First-principles data

crystal & case & theory & remark & result \\
\hline
amorphous InGaZnO4 & O atom (neighbours Ga at 1.85 Å (which has 4 O), Zn at 2.01 Å (4 O), Ga at 2.09 Å (5 O), Zn at 2.21 Å (5 O); 3.75 Å from the defect) at an O vacancy (charge 0; the missing O was bonded to 2 In and 1 Zn; nearest metals In at 1.8 Å, In at 1.8 Å, Zn at 2.9 Å, Zn at 3.4 Å and Ga at 3.6 Å) & HSE06 ΔSCF on r2SCAN geometries & not checked against measurements; a learned potential made the glass & O 1s BE shift vs. mean O BE of the defect-free film 0.09 eV \\
OH-terminated amorphous SiO$_2$ (4.1 OH nm⁻²) & O atom (in O2S; bonded to S, and to Si of the surface; accepting an H bond from O) of reacted SO2 (inserted into a surface Si-O bond), surface coverage 0.69 nm⁻² & PBEsol ΔSCF on r2SCAN+rVV10 geometries & not checked against measurements; one small patch, and a learned potential made the glass; the surface is metastable, as it has a lower form; other products may be lower & O 1s binding energy minus that of O bonded to S in gaseous SO$_2$ -0.96 eV \\